cubic ZnMo3 (Pm-3n), W replacing Mo (WMo), 1 of 24 replaced by r2SCAN meta-GGA => a 4.931 Å, avg. dopant–NN distance (14 neighbors) 2.863 Å, ΔV_atom/V_atom 0.076 %
triclinic Al3Ga4Ag (P-1) by DFT (PBEsol) => a 2.810 Å, lattice parameter b 4.844 Å, c 10.23 Å
tetragonal WO3 (P4/nmm), Li replacing W (LiW), with 12.5% lithium by r2SCAN meta-GGA => a 5.452 Å, c 3.736 Å, avg. dopant–NN distance (6 neighbors) 2.191 Å, ΔV_atom/V_atom -0.916 %
tetragonal Al2SiS (I-42d) by HSE06 hybrid DFT => a 5.539 Å, c 11.25 Å, mass density 2.196 g/cc, average nearest-neighbor distance ⟨dNN⟩ 2.406 Å, average bond length from S to its 4 closest atoms 2.420 Å
beta-AuTi3, In replacing Ti (InTi), 1 of 24 replaced by r2SCAN meta-GGA => a 5.103 Å, avg. dopant–NN distance (14 neighbors) 3.002 Å, ΔV_atom/V_atom 1.101 %
CuHf6Te2, (10-10)-oriented film, ≈13-Å-thick layer, indices in the ordered crystal's lattice basis by DFT (PBEsol) => a 3.722 Å, lattice parameter b 7.501 Å, average nearest-neighbor distance ⟨dNN⟩ 2.763 Å, thickness between the outermost atoms 11.14 Å
orthorhombic AuPd3La2As4 (C222), Y replacing La (YLa), 1 of 6 replaced by DFT (PBEsol) => a 6.283 Å, lattice parameter b 6.287 Å, c 9.842 Å, avg. dopant–NN distance (18 neighbors) 3.362 Å, ΔV_atom/V_atom -0.603 %
rhombohedral Sb3Se4 (R-3m), P replacing Se (PSe) (3-fold site), 1 of 16 replaced by r2SCAN+D3(BJ) => a 4.122 Å, c 38.62 Å, avg. dopant–NN distance (3 neighbors) 2.598 Å, ΔV_atom/V_atom -0.139 %
tetragonal NiPdGe (P4/nmm), Pb replacing Pd (PbPd), 1 of 8 replaced by r2SCAN meta-GGA => a 3.717 Å, c 6.169 Å, avg. dopant–NN distance (13 neighbors) 2.985 Å, ΔV_atom/V_atom 5.278 %
monoclinic Ge6S3Se2Te (Cm), Al replacing Ge (AlGe) (next to 4 S, 1 Se and 1 Te), with 5.56% aluminum by DFT (PBEsol) => a 12.70 Å, lattice parameter b 3.869 Å, c 11.22 Å, avg. dopant–NN distance (6 neighbors) 2.579 Å, ΔV_atom/V_atom -1.196 %
rhombohedral Ge3Te4 (R-3m), Pb replacing Ge (PbGe) (site 1 of 2), 1 of 12 replaced by r2SCAN+rVV10 (remark: doubtful: the k-mesh, or the interpolation on it, may be too coarse) => a 4.115 Å, c 39.49 Å, ΔV_atom/V_atom 2.139 %
trigonal ZrSc2Ba3O9 (P-3m1), Mg replacing Sc (MgSc), with 25% magnesium by r2SCAN meta-GGA => a 5.902 Å, c 7.256 Å, avg. dopant–NN distance (6 neighbors) 2.085 Å, ΔV_atom/V_atom -0.769 %
monoclinic V2WTaC4 (P2/m), Cr replacing W (Cr_{W}), 1 of 4 replaced by r2SCAN meta-GGA (remark: doubtful) => a 5.241 Å, lattice parameter b 3.038 Å, c 5.251 Å, avg. dopant–NN distance (6 neighbors) 2.137 Å, ΔV_atom/V_atom -0.362 %
tetragonal VTi3C2N2 (P4/mmm), W replacing vanadium (W_{V}), 1 of 4 replaced by r2SCAN meta-GGA => a 4.235 Å, c 4.275 Å, avg. dopant–NN distance (6 neighbors) 2.143 Å, ΔV_atom/V_atom 0.936 %
triclinic Al4In2As3Sb3 (P1) by r2SCAN meta-GGA => a 4.283 Å, lattice parameter b 7.427 Å, c 11.33 Å
monoclinic Cd6Pb2S3Se5 (Cm) by DFT (PBEsol) => a 28.98 Å, lattice parameter b 4.311 Å, c 7.624 Å
orthorhombic Hf2PbBaO6 (Imm2) by DFT (PBEsol) => a 5.853 Å, lattice parameter b 8.256 Å, c 5.910 Å
RbFeS2 (C2/m) by DFT (PBEsol) => a 8.477 Å, lattice parameter b 11.40 Å, c 5.153 Å
tetragonal Pd4Sr2P3Sb (P-4m2), Sn replacing Sb (SnSb), 1 of 4 replaced by r2SCAN meta-GGA => a 4.334 Å, c 10.31 Å, avg. dopant–NN distance (4 neighbors) 2.635 Å, ΔV_atom/V_atom -0.133 %
trigonal Al2Ga4N5As (P3m1) by r2SCAN meta-GGA => a 3.273 Å, c 16.44 Å
tetragonal Rh4FeZrMg2 (P4/mmm) by r2SCAN meta-GGA => a 4.382 Å, c 6.236 Å
gamma-InSe, Al replacing In (AlIn) (site 2 of 2), with 7.14% aluminum by HSE06+D3 => a 4.006 Å, c 25.70 Å, avg. dopant–NN distance (4 neighbors) 2.496 Å, ΔV_atom/V_atom -1.024 %
tetragonal GeSi3 (P-4m2) by HSE06 hybrid DFT => a 3.886 Å, c 10.98 Å, mass density 3.142 g/cc, average nearest-neighbor distance ⟨dNN⟩ 2.374 Å, d_min (non-H atoms only) 2.362 Å
LiNbO3-type TiMgO3, Ir replacing Ti (IrTi), with 7.14% iridium by HSE06 hybrid DFT => a 5.063 Å, c 13.70 Å, avg. dopant–NN distance (3 neighbors) 1.978 Å, ΔV_atom/V_atom 0.112 %
orthorhombic AlMnYS4 (Imma), Ge replacing Al (GeAl), 1 of 4 replaced by r2SCAN meta-GGA (remark: not the ground state) => a 7.485 Å, lattice parameter b 7.599 Å, c 10.61 Å, avg. dopant–NN distance (4 neighbors) 2.390 Å, ΔV_atom/V_atom 0.795 %
SnMgN2, (100)-oriented film, ~9 Å slab cut parallel to the {10-10} planes of the hexagonal parent structure by DFT (PBEsol) => a 5.477 Å, lattice parameter b 6.885 Å, average nearest-neighbor distance ⟨dNN⟩ 2.010 Å, thickness between the outermost atoms 6.942 Å
orthorhombic CrMg3N4 (Pmn21), O replacing N (ON) (site 2 of 3), 1 of 16 replaced by HSE06 hybrid DFT => a 6.534 Å, lattice parameter b 5.686 Å, c 5.121 Å, average nearest-neighbor distance at the doped site 1.846 Å, ΔV_atom/V_atom -0.050 %
ilmenite-type SnCdO3, Te replacing Sn (TeSn), 1 of 8 replaced by r2SCAN meta-GGA => a 5.517 Å, c 14.98 Å, avg. dopant–NN distance (6 neighbors) 2.160 Å, ΔV_atom/V_atom 1.227 %
tetragonal Zn2CuPt9 (P4/mmm), Au replacing Zn (AuZn), with 25% gold by r2SCAN meta-GGA => a 3.907 Å, c 11.67 Å, avg. dopant–NN distance (12 neighbors) 2.796 Å, ΔV_atom/V_atom 1.174 %
trigonal SnHfTe4 (P3m1), I replacing Te (ITe) (site 3 of 4), 1 of 16 replaced by r2SCAN+D3(BJ) => a 4.048 Å, c 13.62 Å, avg. dopant–NN distance (3 neighbors) 3.012 Å, ΔV_atom/V_atom 0.097 %
orthorhombic Au7Pd5Ba (Imm2), Pt replacing Pd (PtPd) (next to 7 Au and 3 Pd), with 10% platinum by r2SCAN meta-GGA => a 5.497 Å, lattice parameter b 9.355 Å, c 9.353 Å, avg. dopant–NN distance (10 neighbors) 2.783 Å, ΔV_atom/V_atom 0.062 %
tetragonal Mo3V5 (P4/mmm) by r2SCAN meta-GGA => a 3.045 Å, c 12.10 Å, mass density 8.028 g/cc, average nearest-neighbor distance ⟨dNN⟩ 2.624 Å, minimum atomic pair distance r_min 2.617 Å